Relaxed structures from a DFT study of an O vacancy near the interface of SiO2 on the polar faces of 4H-SiC (model 4)

They can include metastable forms and reference structures, such as a clean host or a free molecule. Learned potentials proposed many of the starting structures, and made any amorphous part.

A reaction's end (C92H9O61Si118, net moment 1 μB), relaxed in r2SCAN:
280
Lattice="11.0972 0 0 -0.4268 11.089 0 -0.2095 -0.4619 25.8273" pbc="T T T"
C 8.88 4.126 0.64
C 10.176 9.222 0.574
C 1.628 0.388 0.708
C 9.726 1.122 0.717
C 6.708 1.918 0.68
C 0.754 3.327 0.71
C 7.153 9.962 0.669
C 4.16 10.663 0.726
C 3.761 2.572 0.825
C 5.924 4.72 0.824
C 2.938 5.532 0.783
C -0.055 6.274 0.775
C 8.035 7.029 0.788
C 5.055 7.734 0.815
C 2.157 8.562 0.764
Si 6.298 0.149 1.241
Si 0.341 1.605 1.341
Si 8.446 2.374 1.294
Si 10.588 4.564 1.346
Si 1.669 6.785 1.306
Si 9.756 7.517 1.316
Si 0.783 9.746 1.314
Si 8.895 10.463 1.263
Si 3.334 0.838 1.368
Si 2.472 3.814 1.353
Si 7.627 5.305 1.384
Si 4.639 6.005 1.361
Si 6.757 8.236 1.372
Si 5.438 3.055 1.511
Si 3.826 8.969 1.502
C 6.345 0.124 3.184
C 0.361 1.594 3.231
C 8.47 2.347 3.207
C 10.603 4.55 3.238
C 1.662 6.785 3.219
C 9.762 7.519 3.22
C 0.79 9.721 3.215
C 8.904 10.459 3.182
C 3.351 0.841 3.258
C 5.477 3.054 3.344
C 2.49 3.807 3.252
C 7.63 5.29 3.268
C 4.657 6.012 3.261
C 6.774 8.251 3.257
C 3.807 8.981 3.337
Si 9.749 1.101 3.837
Si -0.052 6.285 3.845
Si 10.18 9.235 3.847
Si 7.198 9.981 3.841
Si 1.641 0.357 3.861
Si 6.78 1.827 3.877
Si 3.759 2.567 3.904
Si 0.785 3.318 3.866
Si 8.907 4.056 3.873
Si 5.928 4.793 3.906
Si 2.933 5.536 3.86
Si 8.062 7.021 3.872
Si 5.085 7.738 3.906
Si 2.074 8.493 3.877
Si 4.227 10.721 3.884
C 1.652 0.357 5.749
C 9.759 1.096 5.736
C 2.938 5.533 5.746
C -0.05 6.274 5.737
C 10.189 9.235 5.738
C 7.206 9.977 5.74
C 6.787 1.828 5.766
C 3.783 2.568 5.777
C 0.794 3.311 5.75
C 8.914 4.046 5.758
C 5.933 4.79 5.779
C 8.062 7.012 5.758
C 5.081 7.746 5.778
C 2.079 8.494 5.758
C 4.23 10.715 5.766
Si 8.064 0.601 6.395
Si 5.079 1.342 6.405
Si 2.075 2.085 6.39
Si 10.191 2.815 6.391
Si 7.214 3.554 6.402
Si 4.219 4.297 6.385
Si 1.229 5.037 6.37
Si 9.342 5.774 6.379
Si 6.356 6.514 6.402
Si 3.366 7.256 6.384
Si 0.372 7.999 6.377
Si 8.484 8.741 6.377
Si 5.507 9.478 6.396
Si 2.516 10.22 6.383
Si 10.615 10.959 6.377
C -0.044 -0.127 8.271
C 8.07 0.6 8.292
C 5.088 1.335 8.299
C 2.087 2.091 8.276
C 10.199 2.812 8.295
C 7.223 3.551 8.299
C 4.231 4.288 8.265
C 1.237 5.033 8.255
C 9.345 5.767 8.27
C 6.352 6.51 8.284
C 3.373 7.251 8.27
C 0.379 7.996 8.27
C 8.49 8.736 8.27
C 5.514 9.475 8.295
C 2.524 10.218 8.274
Si 1.671 0.369 8.888
Si 9.77 1.087 8.93
Si 6.796 1.83 8.932
Si 3.802 2.568 8.894
Si 0.808 3.322 8.912
Si 8.932 4.047 8.93
Si 5.933 4.779 8.904
Si 2.95 5.514 8.874
Si -0.041 6.257 8.878
Si 8.06 7.002 8.883
Si 5.076 7.749 8.909
Si 2.097 8.487 8.884
Si 10.198 9.239 8.884
Si 7.225 9.967 8.924
Si 4.229 10.698 8.928
C 2.959 5.497 10.741
C 1.686 0.378 10.759
C 9.772 1.083 10.835
C 6.802 1.83 10.828
C 3.812 2.558 10.767
C 0.814 3.326 10.81
C 8.943 4.048 10.838
C 5.933 4.768 10.787
C -0.031 6.253 10.751
C 8.062 6.995 10.75
C 5.08 7.746 10.801
C 2.104 8.48 10.76
C 10.213 9.239 10.76
C 7.236 9.966 10.822
C 4.234 10.687 10.833
Si 1.688 6.734 11.343
Si 9.785 7.497 11.321
Si 3.393 0.86 11.435
Si 0.393 1.593 11.41
Si 5.493 3.041 11.438
Si 2.546 3.771 11.413
Si 7.634 5.271 11.415
Si 4.649 6.007 11.384
Si 6.803 8.235 11.409
Si 0.837 9.741 11.353
Si 6.376 0.104 11.46
Si 8.505 2.328 11.489
Si 10.649 4.567 11.491
Si 3.785 8.956 11.467
Si 8.95 10.435 11.491
C 9.785 7.491 13.139
C 1.726 6.679 13.183
C 0.888 9.786 13.197
C 6.388 0.098 13.35
C 0.388 1.597 13.27
C 2.664 3.651 13.319
C 7.598 5.255 13.303
C 4.636 6.004 13.254
C 6.822 8.227 13.294
C 3.441 1.002 13.363
C 8.489 2.337 13.423
C 5.343 2.988 13.355
C 3.772 8.945 13.436
C 10.681 4.588 13.499
C 8.979 10.406 13.489
C 3.812 2.555 13.786
Si 8.134 6.997 13.819
Si 1.704 0.403 13.877
Si 5.842 4.745 13.894
Si 2.963 5.451 13.861
Si 0.035 6.46 13.931
Si 5.133 7.682 13.9
Si 1.939 8.405 13.92
Si 10.389 9.088 13.924
Si 9.817 1.09 13.995
Si 6.751 1.829 14.007
Si 0.892 3.268 13.968
Si 8.896 4.092 14.025
Si 7.217 9.932 13.986
Si 4.242 10.712 13.967
H 3.799 2.575 14.879
C 0.416 7.997 15.146
O 8.47 6.956 15.433
O 1.53 0.433 15.528
O 5.656 4.84 15.53
O 2.825 5.465 15.493
O 5.447 7.447 15.504
O 10.085 1.179 15.632
O 6.871 1.86 15.646
O 0.906 3.003 15.614
O 6.974 9.904 15.615
O 4.368 10.55 15.6
O 8.649 4.327 15.654
Si 0.492 1.521 16.186
H 0.414 8.056 16.227
Si 8.495 5.724 16.493
Si 5.64 6.162 16.49
Si 5.631 10.079 16.536
Si 2.913 5.52 17.099
Si 6.632 1.728 17.237
O 7.069 5.981 17.285
O 9.814 5.743 17.419
H 5.355 8.919 17.368
O 1.475 6.127 17.549
O 4.328 6.289 17.45
O 6.263 0.199 17.585
O 5.366 2.661 17.586
O 0.579 1.45 17.78
O 3.184 4.117 17.846
O 7.909 2.011 18.201
Si 0.008 6.219 18.253
Si 4.388 3.377 18.642
O -0.307 7.779 18.576
O 10.475 10.386 19.134
Si 0.173 0.887 19.238
O 3.572 2.333 19.524
O 5.369 4.278 19.594
O 0.08 5.249 19.573
Si -0.023 8.971 19.63
Si 4.372 9.726 19.655
O 10.019 1.769 19.769
Si 8.406 1.958 19.754
O 1.577 9.076 19.831
O 5.939 9.893 19.96
O 3.937 -0.107 20.201
O 1.437 0.998 20.241
O 2.195 6.557 20.339
O 7.87 3.374 20.369
Si 3.023 1.178 20.47
O 3.974 8.448 20.608
O 7.839 0.761 20.701
Si 6.39 3.898 20.808
Si 1.066 5.485 20.82
Si 2.431 8.093 20.804
O 8.255 9.326 20.93
O 10.544 8.473 21.079
Si 7.009 10.328 21.06
O 1.869 4.227 21.463
O 5.718 2.622 21.552
O 8.524 6.781 21.709
O 6.51 5.156 21.814
Si 9.117 8.284 21.794
O 3.291 1.582 22.019
O 0.307 6.145 22.092
O 1.928 8.274 22.34
Si 4.532 2.414 22.61
O 6.492 10.057 22.578
Si 7.441 6.113 22.72
O 3.986 3.884 23.024
Si 2.496 4.465 22.962
Si 1.239 7.029 23.119
O 2.49 6.025 23.433
O 6.58 7.37 23.364
O 9.127 8.595 23.4
Si 6.197 8.939 23.721
O 5.176 1.663 23.897
O 8.195 5.185 23.859
O 4.59 9.029 23.942
O 7.688 2.551 24.045
O 2.935 -0.321 24.134
O 0.84 1.381 24.119
O 10.161 3.381 24.088
O 1.618 3.78 24.099
O -0.029 10.011 24.078
O 0.178 7.416 24.262
Si 10.287 8.688 24.543
Si 8.659 3.766 24.568
Si 1.428 -0.009 24.677
Si 0.473 2.843 24.69
Si 6.302 2.307 24.869
Si 3.419 9.631 24.864
O 7.003 9.458 25.038
O 5.805 3.871 25.233
O 2.383 8.35 25.193
H 9.525 0.668 25.445
H 2.768 5.084 25.522
H -0.279 5.788 25.51
H 7.792 6.555 25.524
H 4.786 7.274 25.55
H 3.619 2.119 25.559

A reaction's end (C92H8O61Si118), relaxed in r2SCAN:
279
Lattice="11.0972 0 0 -0.4268 11.089 0 -0.2095 -0.4619 25.8273" pbc="T T T"
C 10.237 9.216 0.534
C 8.894 4.124 0.644
C 1.659 0.402 0.711
C 9.75 1.13 0.716
C 6.721 1.922 0.692
C 0.774 3.338 0.712
C 7.187 9.97 0.661
C 4.192 10.671 0.747
C 3.779 2.58 0.836
C 5.93 4.719 0.813
C 2.958 5.538 0.782
C -0.029 6.288 0.751
C 8.058 7.035 0.786
C 5.08 7.739 0.829
C 2.196 8.564 0.771
Si 8.934 10.461 1.24
Si 6.328 0.156 1.255
Si 0.362 1.615 1.344
Si 8.46 2.376 1.3
Si 10.604 4.577 1.338
Si 1.692 6.793 1.308
Si 9.783 7.527 1.299
Si 0.817 9.753 1.308
Si 3.361 0.847 1.382
Si 2.49 3.823 1.362
Si 7.638 5.308 1.372
Si 4.655 6.01 1.368
Si 6.782 8.244 1.373
Si 5.456 3.061 1.522
Si 3.853 8.975 1.521
C 6.359 0.132 3.199
C 0.371 1.604 3.236
C 8.478 2.354 3.215
C 10.61 4.564 3.236
C 1.67 6.794 3.224
C 9.774 7.529 3.213
C 0.803 9.73 3.216
C 8.92 10.464 3.174
C 3.363 0.85 3.272
C 2.498 3.818 3.262
C 7.632 5.299 3.265
C 4.663 6.022 3.271
C 6.785 8.262 3.262
C 5.485 3.064 3.356
C 3.818 8.99 3.355
Si 9.757 1.107 3.841
Si 10.191 9.243 3.849
Si 7.211 9.99 3.848
Si 1.649 0.367 3.87
Si 6.788 1.836 3.891
Si 3.767 2.578 3.918
Si 0.789 3.33 3.873
Si 8.911 4.067 3.876
Si 5.933 4.803 3.917
Si 2.939 5.547 3.872
Si -0.047 6.297 3.85
Si 8.07 7.03 3.873
Si 5.094 7.748 3.919
Si 2.082 8.503 3.888
Si 4.237 10.73 3.901
C 9.755 1.105 5.746
C -0.055 6.288 5.747
C 10.186 9.246 5.747
C 1.649 0.368 5.762
C 6.784 1.84 5.782
C 3.778 2.58 5.792
C 0.788 3.324 5.761
C 8.908 4.059 5.767
C 5.929 4.803 5.793
C 2.933 5.546 5.76
C 8.059 7.024 5.766
C 5.079 7.758 5.794
C 2.075 8.506 5.772
C 7.205 9.988 5.752
C 4.227 10.727 5.784
Si 8.058 0.611 6.412
Si 5.073 1.354 6.423
Si 2.068 2.097 6.403
Si 10.183 2.826 6.402
Si 7.208 3.566 6.418
Si 4.213 4.311 6.4
Si 1.221 5.051 6.383
Si 9.336 5.787 6.392
Si 6.352 6.527 6.418
Si 3.361 7.27 6.401
Si 0.365 8.013 6.393
Si 8.479 8.753 6.391
Si 5.504 9.491 6.414
Si 2.511 10.232 6.401
Si 10.609 10.969 6.39
C -0.062 -0.114 8.288
C 8.052 0.611 8.314
C 5.071 1.349 8.319
C 2.069 2.105 8.291
C 10.18 2.823 8.31
C 7.204 3.564 8.319
C 4.213 4.304 8.282
C 1.218 5.049 8.272
C 9.326 5.784 8.288
C 6.335 6.526 8.304
C 3.356 7.268 8.291
C 0.361 8.012 8.291
C 8.471 8.751 8.29
C 5.497 9.49 8.319
C 2.508 10.232 8.295
Si 1.652 0.383 8.908
Si 3.782 2.583 8.911
Si 0.788 3.336 8.928
Si 8.913 4.062 8.945
Si 5.912 4.794 8.923
Si 2.93 5.531 8.894
Si -0.061 6.274 8.899
Si 8.039 7.019 8.907
Si 5.058 7.765 8.935
Si 2.078 8.503 8.909
Si 10.176 9.255 8.91
Si 9.751 1.097 8.952
Si 6.775 1.842 8.957
Si 7.204 9.982 8.954
Si 4.211 10.713 8.954
C 1.655 0.394 10.781
C 3.783 2.575 10.785
C 0.783 3.342 10.827
C 5.901 4.787 10.808
C 2.93 5.516 10.763
C -0.06 6.272 10.774
C 8.028 7.018 10.78
C 5.05 7.767 10.833
C 2.074 8.498 10.789
C 10.176 9.259 10.793
C 9.74 1.092 10.862
C 6.771 1.841 10.858
C 8.913 4.065 10.852
C 7.199 9.982 10.864
C 4.205 10.705 10.866
Si 9.752 7.515 11.35
Si 0.359 1.608 11.431
Si 2.515 3.788 11.429
Si 7.603 5.29 11.43
Si 4.617 6.03 11.413
Si 1.658 6.751 11.372
Si 0.801 9.757 11.381
Si 6.34 0.117 11.512
Si 3.36 0.879 11.459
Si 8.476 2.345 11.505
Si 5.461 3.06 11.459
Si 10.618 4.584 11.509
Si 6.766 8.256 11.459
Si 3.752 8.978 11.504
Si 8.902 10.447 11.542
C 1.688 6.696 13.216
C 9.741 7.512 13.169
C 0.838 9.804 13.225
C 0.34 1.613 13.29
C 2.624 3.669 13.332
C 7.561 5.276 13.313
C 4.594 6.033 13.286
C 6.33 0.116 13.423
C 3.393 1.027 13.385
C 8.452 2.356 13.427
C 5.304 3.013 13.377
C 6.768 8.246 13.359
C 10.64 4.607 13.52
C 3.725 8.975 13.485
C 8.904 10.415 13.586
C 3.768 2.579 13.805
Si 8.09 7.014 13.845
Si 1.656 0.423 13.896
Si 5.806 4.774 13.907
Si 2.925 5.462 13.891
Si 9.768 1.112 14.028
Si 6.718 1.86 14.024
Si 0.852 3.287 13.982
Si 8.851 4.108 14.035
Si -0.007 6.478 13.958
Si 5.076 7.71 13.961
Si 1.892 8.426 13.953
Si 10.339 9.107 13.968
Si 4.173 10.746 14.033
Si 7.113 9.937 14.131
H 3.753 2.602 14.898
C 0.372 8.013 15.177
O 1.476 0.45 15.544
O 5.635 4.893 15.538
O 2.811 5.43 15.524
O 8.413 6.966 15.46
O 0.882 3.029 15.628
O 5.334 7.507 15.59
O 10.039 1.232 15.66
O 6.903 1.924 15.651
O 8.572 4.332 15.659
O 4.199 10.624 15.685
O 6.711 9.864 15.761
Si 0.455 1.552 16.2
H 0.374 8.066 16.259
Si 8.425 5.724 16.508
Si 5.582 6.19 16.526
Si 5.381 10.17 16.736
Si 2.865 5.5 17.134
Si 6.701 1.868 17.245
O 7.014 6.006 17.318
O 9.751 5.702 17.415
O 1.404 6.109 17.514
O 4.275 6.275 17.492
O 6.203 0.386 17.616
O 5.507 2.897 17.585
O 0.553 1.481 17.788
O 3.164 4.117 17.925
O 8.014 2.041 18.193
Si -0.058 6.184 18.239
O -0.426 7.723 18.608
Si 4.445 3.439 18.67
Si 4.624 9.632 19.06
O 10.485 10.366 19.11
Si 0.23 0.855 19.238
O 3.972 -0.281 19.441
O 3.74 2.271 19.484
O 0.056 5.192 19.535
Si -0.032 8.939 19.601
O 1.573 8.969 19.642
O 5.368 4.317 19.698
O 10.089 1.73 19.839
Si 8.471 1.944 19.764
O 4.025 8.302 19.823
O 5.995 9.835 19.881
O 1.593 0.891 20.119
O 2.289 6.418 20.131
Si 3.217 0.937 20.182
O 7.901 3.348 20.387
Si 2.581 7.99 20.445
O 7.86 0.718 20.649
Si 1.122 5.434 20.711
Si 6.43 3.884 20.862
O 8.285 9.274 20.915
Si 7.034 10.28 21.002
O -0.482 8.532 21.108
O 1.83 4.145 21.394
O 5.785 2.609 21.61
O 8.611 6.758 21.729
O 3.657 1.057 21.751
Si 9.182 8.274 21.796
O 6.57 5.145 21.863
O 0.449 6.213 21.96
O 2.263 8.198 22.049
Si 4.559 2.145 22.53
O 6.506 10.023 22.523
Si 7.517 6.106 22.742
Si 2.445 4.386 22.898
Si 1.459 7.07 22.929
O 3.755 3.478 22.987
O 2.651 5.973 23.253
O 6.656 7.371 23.374
O 9.203 8.583 23.401
Si 6.25 8.941 23.71
O 5.207 1.53 23.894
O 8.261 5.171 23.883
O 7.653 2.551 24.048
O 4.647 9.02 23.955
O 2.982 -0.354 24.141
O 1.076 1.479 24.112
O 10.124 3.222 24.096
O 1.437 4.001 24.079
O 0.404 7.546 24.073
O -0.031 10.125 24.074
Si 10.413 8.709 24.485
Si 8.661 3.725 24.577
Si 1.496 0.031 24.682
Si 0.492 2.871 24.692
Si 6.273 2.277 24.863
Si 3.484 9.627 24.884
O 7.039 9.491 25.024
O 5.744 3.839 25.221
O 2.479 8.329 25.214
H 9.547 0.686 25.443
H 2.783 5.086 25.518
H -0.232 5.813 25.482
H 7.807 6.57 25.522
H 3.633 2.131 25.57
H 4.805 7.282 25.565

A reaction's end (C92H9O61Si118, net moment 1 μB), relaxed in HSE06:
280
Lattice="11.0972 0 0 -0.4268 11.089 0 -0.2095 -0.4619 25.8273" pbc="T T T"
C 10.237 9.212 0.543
C 1.657 0.399 0.73
C 9.747 1.128 0.729
C 6.715 1.919 0.704
C 0.771 3.337 0.725
C 8.891 4.123 0.659
C 7.184 9.965 0.659
C 5.928 4.714 0.821
C 2.954 5.535 0.798
C -0.029 6.287 0.767
C 8.056 7.032 0.802
C 5.077 7.737 0.847
C 2.196 8.564 0.782
C 4.19 10.667 0.767
C 3.777 2.577 0.853
Si 8.931 10.457 1.247
Si 6.327 0.151 1.267
Si 8.456 2.374 1.31
Si 1.691 6.793 1.325
Si 9.781 7.525 1.313
Si 0.816 9.748 1.322
Si 3.359 0.843 1.398
Si 0.359 1.613 1.358
Si 2.487 3.82 1.377
Si 10.601 4.576 1.351
Si 7.633 5.305 1.388
Si 4.654 6.005 1.382
Si 6.78 8.243 1.387
Si 5.453 3.058 1.538
Si 3.851 8.972 1.539
C 6.359 0.128 3.205
C 0.369 1.601 3.246
C 8.476 2.351 3.223
C 10.608 4.562 3.245
C 1.669 6.792 3.236
C 9.772 7.527 3.223
C 0.801 9.727 3.226
C 8.918 10.46 3.18
C 3.361 0.847 3.284
C 2.496 3.814 3.273
C 7.63 5.295 3.276
C 4.662 6.018 3.281
C 6.783 8.26 3.273
C 5.484 3.061 3.369
C 3.816 8.987 3.37
Si 9.755 1.103 3.845
Si 1.647 0.363 3.877
Si 6.787 1.833 3.897
Si 3.764 2.574 3.925
Si 0.787 3.327 3.88
Si 8.909 4.063 3.883
Si 5.931 4.799 3.926
Si 2.938 5.544 3.879
Si -0.048 6.294 3.857
Si 8.068 7.027 3.879
Si 5.093 7.744 3.926
Si 2.081 8.501 3.897
Si 10.189 9.241 3.855
Si 7.21 9.987 3.854
Si 4.237 10.728 3.908
C 9.753 1.101 5.747
C 1.647 0.365 5.765
C 6.783 1.836 5.785
C 3.778 2.577 5.797
C 0.787 3.321 5.764
C 8.908 4.055 5.771
C 5.929 4.799 5.798
C 2.932 5.543 5.764
C -0.057 6.284 5.75
C 8.058 7.02 5.769
C 5.079 7.754 5.799
C 2.073 8.503 5.777
C 10.184 9.243 5.75
C 7.204 9.985 5.755
C 4.227 10.724 5.788
Si 8.058 0.608 6.413
Si 5.073 1.351 6.424
Si 2.066 2.094 6.404
Si 10.182 2.822 6.404
Si 7.207 3.562 6.42
Si 4.212 4.307 6.401
Si 1.22 5.047 6.383
Si 9.335 5.783 6.393
Si 6.351 6.523 6.419
Si 3.36 7.266 6.402
Si 0.364 8.009 6.394
Si 8.478 8.75 6.391
Si 5.503 9.487 6.416
Si 2.51 10.229 6.402
Si 10.608 10.966 6.39
C -0.062 -0.117 8.285
C 8.051 0.607 8.312
C 5.071 1.344 8.317
C 2.068 2.102 8.288
C 10.18 2.818 8.308
C 7.205 3.56 8.317
C 4.213 4.3 8.279
C 1.218 5.044 8.268
C 9.325 5.779 8.284
C 6.334 6.521 8.302
C 3.356 7.263 8.288
C 0.36 8.009 8.288
C 8.47 8.748 8.287
C 5.497 9.486 8.316
C 2.509 10.229 8.292
Si 1.652 0.38 8.901
Si 9.75 1.093 8.947
Si 3.783 2.579 8.905
Si 0.788 3.332 8.922
Si 8.913 4.058 8.94
Si 5.912 4.79 8.918
Si 2.93 5.526 8.886
Si -0.061 6.269 8.89
Si 8.038 7.015 8.899
Si 5.057 7.762 8.929
Si 2.078 8.499 8.901
Si 10.175 9.252 8.902
Si 7.204 9.978 8.949
Si 4.211 10.709 8.95
Si 6.776 1.838 8.952
C 1.656 0.391 10.771
C 3.784 2.57 10.775
C 0.784 3.338 10.818
C 8.915 4.061 10.844
C 5.902 4.782 10.8
C 2.931 5.51 10.752
C -0.06 6.267 10.762
C 8.027 7.013 10.768
C 5.049 7.764 10.824
C 2.074 8.494 10.778
C 10.175 9.257 10.781
C 9.739 1.087 10.855
C 6.772 1.837 10.851
C 7.2 9.979 10.855
C 4.205 10.701 10.858
Si 9.753 7.511 11.331
Si 3.361 0.875 11.448
Si 0.359 1.604 11.417
Si 5.461 3.055 11.449
Si 2.516 3.783 11.418
Si 7.604 5.286 11.417
Si 4.617 6.025 11.399
Si 1.658 6.746 11.355
Si 6.766 8.252 11.446
Si 0.801 9.754 11.364
Si 6.34 0.114 11.502
Si 8.476 2.341 11.496
Si 10.619 4.581 11.499
Si 3.751 8.973 11.494
Si 8.903 10.442 11.534
C 9.742 7.508 13.146
C 1.692 6.689 13.195
C 0.84 9.803 13.204
C 0.34 1.609 13.273
C 2.632 3.657 13.318
C 7.562 5.271 13.297
C 4.594 6.029 13.27
C 6.768 8.243 13.341
C 6.33 0.114 13.409
C 3.397 1.031 13.371
C 8.454 2.353 13.415
C 5.297 3.006 13.364
C 10.645 4.607 13.501
C 3.721 8.969 13.468
C 8.906 10.407 13.568
C 3.77 2.573 13.783
Si 8.092 7.01 13.822
Si 1.658 0.422 13.875
Si 5.807 4.77 13.886
Si 2.927 5.453 13.872
Si -0.005 6.477 13.93
Si 5.075 7.706 13.94
Si 1.89 8.42 13.924
Si 10.342 9.102 13.941
Si 9.77 1.105 14.007
Si 6.718 1.858 14.011
Si 0.855 3.281 13.961
Si 8.857 4.109 14.017
Si 4.173 10.74 14.015
Si 7.112 9.933 14.111
H 3.753 2.596 14.875
C 0.374 8.009 15.143
O 8.424 6.967 15.433
O 1.478 0.445 15.521
O 5.64 4.896 15.513
O 2.812 5.423 15.503
O 10.043 1.219 15.636
O 6.906 1.924 15.638
O 0.877 3.019 15.604
O 8.59 4.342 15.638
O 5.338 7.507 15.565
O 6.705 9.858 15.735
O 4.197 10.604 15.665
Si 0.455 1.543 16.174
H 0.379 8.064 16.224
Si 8.436 5.732 16.484
Si 5.588 6.191 16.497
Si 5.381 10.16 16.715
Si 2.876 5.494 17.111
Si 6.703 1.856 17.231
O 7.021 6.009 17.284
O 9.757 5.719 17.398
O 1.415 6.096 17.498
O 4.282 6.275 17.46
O 6.202 0.375 17.589
O 5.511 2.882 17.573
O 0.548 1.47 17.762
O 3.185 4.119 17.905
H 7.994 8.818 17.979
O 8.002 2.019 18.196
Si -0.046 6.189 18.219
O -0.395 7.732 18.582
Si 4.459 3.438 18.656
Si 4.618 9.646 19.053
O 10.495 10.368 19.1
Si 0.233 0.857 19.217
O 3.962 -0.269 19.419
O 3.745 2.283 19.478
O 0.058 5.208 19.521
Si -0.031 8.941 19.591
O 5.388 4.312 19.679
O 1.571 8.979 19.659
O 10.088 1.723 19.818
Si 8.47 1.931 19.762
O 4.018 8.315 19.812
O 5.97 9.865 19.898
O 1.595 0.91 20.096
O 2.286 6.426 20.13
Si 3.218 0.95 20.168
O 7.902 3.336 20.382
Si 2.582 7.994 20.446
O 7.873 0.712 20.665
Si 1.115 5.448 20.704
Si 6.438 3.886 20.852
O 8.255 9.263 20.929
Si 7.02 10.282 21.018
O -0.507 8.532 21.085
O 1.805 4.156 21.392
O 5.783 2.626 21.611
O 3.662 1.067 21.737
O 8.612 6.758 21.747
O 6.58 5.149 21.848
Si 9.174 8.275 21.799
O 0.441 6.228 21.948
O 2.269 8.192 22.049
Si 4.554 2.159 22.523
O 6.492 10.019 22.538
Si 7.512 6.105 22.747
Si 2.424 4.384 22.892
Si 1.452 7.071 22.92
O 3.738 3.484 22.968
O 2.629 5.967 23.252
O 6.651 7.369 23.377
O 9.214 8.591 23.4
Si 6.24 8.934 23.722
O 5.197 1.558 23.894
O 8.243 5.165 23.891
O 4.641 9.014 23.98
O 1.063 1.472 24.135
O 7.647 2.55 24.071
O 10.116 3.224 24.116
O 1.431 3.987 24.079
O 0.409 7.551 24.07
O -0.03 10.124 24.093
O 2.979 -0.359 24.166
Si 10.417 8.708 24.49
Si 8.654 3.725 24.591
Si 1.494 0.029 24.703
Si 0.484 2.867 24.705
Si 6.264 2.282 24.877
Si 3.478 9.621 24.908
O 7.028 9.471 25.04
O 5.742 3.838 25.248
O 2.473 8.33 25.245
H 9.548 0.687 25.458
H 2.774 5.082 25.535
H -0.228 5.816 25.499
H 7.805 6.56 25.539
H 3.635 2.125 25.588
H 4.8 7.284 25.583
